compound, symmetry, case, method, remark, result, lab value
Ni3Co3Mn2, Pmm2, [100]–[001] shear strain: +2.25%, DFT (r2SCAN), -, theoretical band gap 0.00 eV, -
MoSeTe, -, "sheet, +2.4% biaxial strain in its plane", DFT (r2SCAN), -, strain energy per atom 13.85 meV per atom; mean normal membrane stress (tension positive) 2.703 N/m, -
ReVS4, P-6m2, -, rev-vdW-DF2, -, crystal density 5.990 g/cm³; average nearest-neighbor distance ⟨d_NN⟩ 2.373 Å; lattice parameter along the a axis 3.173 Å; lattice parameter c 11.62 Å; ⟨d⟩ from the V site to its 6 NNs 2.347 Å, -
SnCd2Se2Te, P3m1, at a pressure of 6 GPa, DFT (PBE), -, relative volume variation -8.898 %, -
hcp aluminium, -, -, PET-OMat-S (machine-learned potential), -, single-crystal elastic constant C44 4.62 GPa; Hill-averaged Poisson ratio 0.415; longitudinal sound speed in the polycrystalline material 5.889 km s⁻¹; isotropic aggregate V_S 2.244 km s⁻¹; Debye temperature (elastic) 297.6 K, "Al (Fm-3m): longitudinal speed of sound = 6300 m/s (mean value); Al (fcc, Fm-3m): Poisson's ratio = 0.345; Al (phase not stated): transverse speed of sound = 3.04 km/s (298 K, orientation average), Debye temperature = 398 K (32.4 K, calorimetric, from T^3 law at one temperature)"
TiZrHfN3, C2/m, (001) in-plane biaxial strain of +1%, DFT (PBEsol), -, theoretical band gap 0.00 eV, -
TiSe2 (titanium(IV) selenide), -, freestanding sheet, DFT (PBEsol), without LO-TO splitting, highest phonon wavenumber at q = 0 (without LO–TO splitting) 309 cm^-1, -
Al3Ga5N8, P3m1, -, PET-OMat-S (machine-learned potential), -, heat of formation -0.87 eV atom⁻¹, -
Ga2Al2As3Bi, Pm, "+3% biaxial strain in (001), no Poisson relaxation", DFT (PBE), -, "strain energy per atom 18.26 meV per atom; average in-plane normal stress (+ tensile, − compressive) 3.518 GPa", -
MgS, P63mc, -1.5% uniaxial strain along [1-100], DFT (PBE), -, lattice parameter along the a axis 3.995 Å; lattice parameter c 19.71 Å; crystal density 2.039 g/cm³; average nearest-neighbor distance ⟨d_NN⟩ 2.456 Å; minimum first-shell distance around S 2.454 Å; maximum distance from S to its first-shell neighbors 2.468 Å, "unstrained MgS (cubic, Fm-3m): density = 2.68 g/cm³ (298 K)"
MgCu2O4, Fd-3m, -, MACE-MPA-0 (machine-learned potential), -, energy relative to the I41/a phase 94.78 meV per atom, -
antifluorite Mg2Ge, Fm-3m, -, DFT (LDA), -, atomic volume 20.9 Å³ per atom, -
Cu2La, P6/mmm, -, DFT (PBEsol), -, ρ_0λ within the basal plane 9.535 10⁻¹⁶ Ω m²; c-axis resistivity–mean free path product 15.96 10⁻¹⁶ Ω m², -
Zr2GeSiO8, I-4, (110) in-plane biaxial strain of +1.5%, DFT (PBEsol), -, atomic volume 10.3 Å³ per atom, -
HfZrPbBaO6, Pmm2, -, DFT (r2SCAN), -, orientationally averaged effective hole mass (harmonic average) 0.634 m₀, -
CuCoNi2, R-3m, -, PET-OMat-S (machine-learned potential), -, heat of formation 0.01 eV atom⁻¹, -